DFT results

HSE06 on r2SCAN geometries run on amorphous InGaZnO4 with a low mass density of 5.24 g cm⁻³, Zn atom (bonded to 4 O; 3.39 Å from the defect) at an O vacancy (charge 0; the missing O was bonded to 1 In, 1 Ga and 1 Zn; nearest metals In at 1.4 Å, Ga at 1.4 Å, Zn at 2.6 Å, Zn at 3.4 Å and Zn at 3.5 Å) (remark: such values missed their lab check; a learned potential made the glass; the sign means little, as η is near 1) finished: quadrupole coupling C_Q of ⁶⁷Zn = -24.1 MHz